Computed values

r2SCAN+rVV10 run on ZrO₂ in the tetragonal P42/nmc structure with Al replacing 6.25% of the cations, charge-balanced by vacancies on 1.56% of the O sites, clamped to the polar phase's (111) plane at -1% biaxial strain, in its own lowest orientation, one quasi-random Zr30Al2O63 cell finished: Bader charge of Al (average) = 2.59 e, Bader charge of Zr (average) = 2.69 e, Bader charge of O (average) = -1.36 e
r2SCAN+rVV10 run on wurtzite AlN with Cr on 8.33% of the cation sites, stress-free, one quasi-random Al44Cr4N48 cell finished: Bader charge of Al (average) = 2.50 e, Bader charge of Cr (average) = 1.58 e, Bader charge of N (average) = -2.42 e
r2SCAN+rVV10 run on wurtzite AlN with B on 4.17% of the cation sites, (0001) film at +1% biaxial strain, one quasi-random Al46B2N48 cell finished: Bader charge of Al (average) = 2.50 e, Bader charge of B (average) = 2.18 e, Bader charge of N (average) = -2.49 e
r2SCAN+rVV10 run on B-alloyed AlN in the layered hexagonal phase (layers held flat, 16.7% B on cation sites, ordered in full columns along c), stress-free, Al40B8N48 cell finished: Bader charge of Al (average) = 2.52 e, Bader charge of B (average) = 2.20 e, Bader charge of N (average) = -2.47 e
r2SCAN+rVV10 run on layered hexagonal (held flat) AlN with In on 33.3% of the cation sites, clamped to the wurtzite phase's (0001) plane at -3% biaxial strain, one quasi-random Al32In16N48 cell finished: Bader charge of Al (average) = 2.49 e, Bader charge of In (average) = 1.55 e, Bader charge of N (average) = -2.18 e
r2SCAN+rVV10 run on ZrO₂:Al (6.25 cat%) in the monoclinic P21/c phase with compensating V_O on 1.56% of sites, stress-free, one quasi-random Zr30Al2O63 cell finished: Bader charge of Al (average) = 2.59 e, Bader charge of Zr (average) = 2.68 e, Bader charge of O (average) = -1.36 e
r2SCAN+rVV10 run on w-Al₀.₇₅Sc₀.₂₅N with Zn at 12.5% of the metal sites and charge-balancing vacancies at 4.17% of the N sites, stress-free, one quasi-random Al30Sc12Zn6N46 cell finished: Bader charge of Al (average) = 2.49 e, Bader charge of Zn (average) = 1.03 e, Bader charge of Sc (average) = 1.88 e, Bader charge of N (average) = -2.25 e
r2SCAN+rVV10 run on wurtzite-type Al₀.₇₅Sc₀.₂₅N with lanthanum substituted on 12.5% of the cation sites, stress-free, one quasi-random Al30Sc12La6N48 cell finished: Bader charge of Al (average) = 2.48 e, Bader charge of La (average) = 1.81 e, Bader charge of Sc (average) = 1.88 e, Bader charge of N (average) = -2.25 e
r2SCAN+rVV10 run on layered hexagonal (held flat) Al0.67Sc0.33N with La on 2.08% of the cation sites, stress-free, one quasi-random Al31Sc16LaN48 cell finished: Bader charge of Al (average) = 2.51 e, Bader charge of Sc (average) = 1.88 e, Bader charge of La (average) = 1.74 e, Bader charge of N (average) = -2.28 e
r2SCAN+rVV10 run on wurtzite AlN with Zn on 16.7% of the cation sites and Si on 16.7% of the cation sites, (0001) film at +2% biaxial strain, one quasi-random Al32Zn8Si8N48 cell finished: Bader charge of Al (average) = 2.50 e, Bader charge of Zn (average) = 1.11 e, Bader charge of Si (average) = 3.13 e, Bader charge of N (average) = -2.37 e
r2SCAN+rVV10 run on zinc-blende-type AlN alloyed with Dy at a cation fraction of 4.17%, stress-free, one quasi-random Al46Dy2N48 cell finished: Bader charge of Al (average) = 2.49 e, Bader charge of Dy (average) = 1.85 e, Bader charge of N (average) = -2.46 e
r2SCAN+rVV10 run on Hf₀.₅Zr₀.₅O₂ in the tetragonal P42/nmc structure with Al replacing 6.25% of the cations, charge-balanced by vacancies on 1.56% of the O sites, clamped to the polar phase's (111) plane at +1% biaxial strain, in its own lowest orientation, one quasi-random Hf15Zr15Al2O63 cell (remark: the tetragonal cell is distorted, and is tetragonal only on average) finished: Bader charge of Al (average) = 2.59 e, Bader charge of Hf (average) = 2.72 e, Bader charge of Zr (average) = 2.70 e, Bader charge of O (average) = -1.37 e
r2SCAN+rVV10 run on wurtzite-type AlN with boron substituted on 12.5% of the cation sites, stress-free, one quasi-random Al42B6N48 cell finished: Bader charge of Al (average) = 2.50 e, Bader charge of B (average) = 2.18 e, Bader charge of N (average) = -2.46 e
r2SCAN+rVV10 run on gadolinium-doped Al₀.₆₇Sc₀.₃₃N, rocksalt phase, doping level 8.33% of cation sites, stress-free, one quasi-random Al28Sc16Gd4N48 cell finished: Bader charge of Al (average) = 2.51 e, Bader charge of Sc (average) = 1.89 e, Bader charge of Gd (average) = 1.86 e, Bader charge of N (average) = -2.25 e
r2SCAN+rVV10 run on wurtzite AlN with Si on 6.25% of the cation sites and compensating vacancies on 2.08% of the cation sites, (0001) film at +1% biaxial strain, one quasi-random Al44Si3N48 cell finished: Bader charge of Al (average) = 2.50 e, Bader charge of Si (average) = 3.15 e, Bader charge of N (average) = -2.49 e
r2SCAN+rVV10 run on Mg and Ti co-doped wurtzite AlN (16.7% and 16.7% of cation sites, respectively), (0001) film at 0% biaxial strain, one quasi-random Al32Mg8Ti8N48 cell finished: Bader charge of Al (average) = 2.50 e, Bader charge of Mg (average) = 1.70 e, Bader charge of Ti (average) = 2.04 e, Bader charge of N (average) = -2.29 e
r2SCAN+rVV10 run on wurtzite Al0.83Sc0.17N with Y on 4.17% of the cation sites, stress-free, one quasi-random Al38Sc8Y2N48 cell finished: Bader charge of Al (average) = 2.49 e, Bader charge of Y (average) = 1.96 e, Bader charge of Sc (average) = 1.88 e, Bader charge of N (average) = -2.37 e
r2SCAN+rVV10 run on layered hexagonal (held flat) AlN with Sc on 16.7% of the cation sites, stress-free, one quasi-random Al40Sc8N48 cell finished: Bader charge of Al (average) = 2.52 e, Bader charge of Sc (average) = 1.88 e, Bader charge of N (average) = -2.41 e
r2SCAN+rVV10 run on Zn and Si co-doped wurtzite Al₀.₇₅Sc₀.₂₅N (4.17% and 4.17% of cation sites, respectively), stress-free, one quasi-random Al32Sc12Si2Zn2N48 cell finished: Bader charge of Al (average) = 2.50 e, Bader charge of Si (average) = 3.14 e, Bader charge of Sc (average) = 1.89 e, Bader charge of Zn (average) = 1.08 e, Bader charge of N (average) = -2.31 e
r2SCAN+rVV10 run on zinc blende AlN with Ca on 8.33% of the cation sites and Ta on 4.17% of the cation sites, stress-free, one quasi-random Al42Ca4Ta2N48 cell finished: Bader charge of Al (average) = 2.49 e, Bader charge of Ta (average) = 2.49 e, Bader charge of Ca (average) = 1.42 e, Bader charge of N (average) = -2.40 e
r2SCAN+rVV10 run on layered hexagonal Al₀.₇₅Sc₀.₂₅N alloyed with La (8.33% of the cation sublattice), flat layers imposed, clamped to the wurtzite phase's (0001) plane at -1% biaxial strain, one quasi-random Al32Sc12La4N48 cell finished: Bader charge of Al (average) = 2.50 e, Bader charge of La (average) = 1.73 e, Bader charge of Sc (average) = 1.85 e, Bader charge of N (average) = -2.27 e
r2SCAN+rVV10 run on Mg and Zr co-doped wurtzite AlN (8.33% and 8.33% of cation sites, respectively), (0001) film at +2% biaxial strain, one quasi-random Al40Mg4Zr4N48 cell finished: Bader charge of Al (average) = 2.49 e, Bader charge of Mg (average) = 1.70 e, Bader charge of Zr (average) = 2.31 e, Bader charge of N (average) = -2.41 e
r2SCAN+rVV10 run on AlN in the NaCl (B1) structure containing 12.5% magnesium and 4.17% molybdenum on the metal sites, stress-free, one quasi-random Al40Mg6Mo2N48 cell finished: Bader charge of Al (average) = 2.54 e, Bader charge of Mg (average) = 1.72 e, Bader charge of Mo (average) = 2.39 e, Bader charge of N (average) = -2.43 e
r2SCAN+rVV10 run on layered hexagonal (flat-constrained) Al₀.₆₇Sc₀.₃₃N anion-doped with O on 6.25% of anion sites and charge-compensated by vacancies on 2.08% of cation sites, stress-free, one quasi-random Al31Sc16N45O3 cell finished: Bader charge of Al (average) = 2.51 e, Bader charge of Sc (average) = 1.89 e, Bader charge of N (average) = -2.30 e, Bader charge of O (average) = -1.60 e